First-principles data

CCCHCCHO adsorbed on Cu(111) by rev-vdW-DF2 → nearest-neighbour C_ads–Cu_surf distance 2.00 Å, nearest-neighbour O_ads–Cu_surf distance 2.04 Å, max. C-C bond length (adsorbate) 1.44 Å, d$_{max}$(C-H) within the adsorbate 1.11 Å, d_C–O of the adsorbed species 1.25 Å